Computed values

Cu₃Pd₂ (space group C2/m) | SG4 | volume 12.8 Å³ per atom